With DFT-HSE06, we obtain for an Y_{La} center in LaTa2N4 [Cmcm] (on 1 of 6 sublattice sites) a substitution energy of -0.55 eV.
Calculations on an As_{Te} center (6-fold site) in BaCaMnTe3 [Cmcm] (on 1 of 18 sublattice sites) with r2SCAN+rVV10 (remark: not the ground state) yield a net spin moment of the cell of 29 μB and a largest spin moment on one atom of 4.438 μB.
With DFT-r2SCAN, we obtain for Rh3Ga5 [P-1] a lattice constant a of 4.970 Å, a lattice constant b of 6.645 Å and a lattice constant c of 7.896 Å.
With DFT-r2SCAN, we obtain for Ag12SnSb3 [Fmm2] a density of 9.570 g/cm³, a mean distance to the nearest neighbour of 2.942 Å, a mean distance from Sn to its 12 nearest neighbours of 2.998 Å and a mean distance from Sb to its 12 nearest neighbours of 3.026 Å.
Calculations on a (101)-oriented surface of WRh [P4/mmm] (11.2 Å thin film) with DFT (LDA) yield a density of states within about 0.2 eV of the Fermi level of 0.786 states/eV per atom.
Calculations on Sc4AlAs3Se3 [Pmm2] with rMS-RPBEl yield a volume of 30.0 Å³/atom.
Calculations on Zr3Ta4C7 [Cm] with r2SCAN+SOC yield a density of states within about 0.4 eV of the Fermi level of 0.259 states/eV per atom.
With DFT-HSE06, we obtain for Hf2PdSi2 [C2/m] (remark: doubtful: it includes the strain energy of another functional's geometry) a formation energy of -0.97 eV/atom.
Calculations on an Y_{i}× center in Y3Si4 [Cmcm] (28-atom cell, Si-rich growth conditions) with PET-MAD-S 1.6 (machine-learned potential) yield a formation energy of 4.02 eV.
Calculations on BaIr2Sn2 [I4/mmm] with PET-MAD-S 1.6 (machine-learned potential) yield a lowest optical phonon at the zone centre (negative if imaginary) of 70.22 cm⁻¹.
With r2SCAN+rVV10, we obtain for a (100)-oriented surface of lead diselenide [I4/mcm] (6.4 Å thin film) (remark: doubtful: the gap is so narrow that the bands may be crossed or inverted) a calculated band gap of 0.11 eV.
With rev-vdW-DF2, we obtain for Bi4Sb2Se9 [P-1] an energy of mixing from Bi2Se3 and Sb2Se3 in the R-3m structure of -0.627 meV/atom.